{"formula": "SiGe", "sg": "Fmmm", "case": "(001) surface, 14.6 Å film, hydrogen-capped", "xc": "r2SCAN meta-GGA", "electron affinity (EA) [eV]": 3.70}
{"formula": "Li2TaNbO6", "sg": "Pmm2", "case": "neutral v_{O} (next to 2 Li, 1 Nb and 1 Ta), 40-atom cell", "xc": "PBEsol+DMFT", "largest screened d-shell local moment in the paramagnetic phase [μB]": 0.485, "largest instantaneous d-shell magnetic moment [μB]": 1.481}